First-principles data

Crystal, Symmetry, Method, Result
BaCO₃ (barium carbonate), "Fm3̄m, cubic", DFT-HSE06, theoretical band gap 5.88 eV
SrIBr (strontium bromoiodide), "Pnma, orthorhombic", DFT-r2SCAN, calculated density 4.81 g/cm³; E_compound − E_competing phases -8 meV/atom; cohesive energy of the solid 3.66 eV atom⁻¹
KSb, "P2₁/c, monoclinic", r²SCAN+rVV10, net magnetization 0.00 μB per atom
BaLaAgS₃, "Cmcm, orthorhombic", r²SCAN+rVV10, heat of formation -1.95 eV atom⁻¹
Ta2Mn3Ni, P4/mmm, DFT-r2SCAN, volume 14.7 Å³/atom
AgScHf₂O₆, "P2/m, monoclinic", DFT-r2SCAN, heat of formation -3.10 eV atom⁻¹
SrTcRhSi₂, "P4/nmm, tetragonal", DFT-r2SCAN, modulus of rigidity 63 GPa; Young's modulus 152 GPa
RbBi2CuTeSe3, Cmcm, r²SCAN+rVV10, theoretical lowest direct bandgap 0.07 eV
Ca₄LaSbTe₄, "Immm, orthorhombic", "HSE06, on PBEsol's cells", volume deformation potential a_V of the HSE06 gap 2.65 eV; HSE06 bandgap pressure coefficient dE_g/dP -62.2 meV per GPa
Eu₂GeS₄, "P2₁, monoclinic", DFT-r2SCAN, largest atom-resolved magnetic moment 6.86 Bohr magnetons; volume magnetization μ_0M 0.95 T; magnetic energy difference ΔE = E_other − E_FM (lowest-energy other order) 2 meV per magnetic atom
Ca₂Mn₃O₈, "C2/m, monoclinic", DFT-HSE06, theoretical lowest direct bandgap 3.57 eV
Cs₂CrI₄, "P4/mmm, tetragonal", DFT-r2SCAN, calculated density 3.68 g/cm³; E_compound − E_competing phases 21 meV/atom; cohesive energy of the solid 2.69 eV atom⁻¹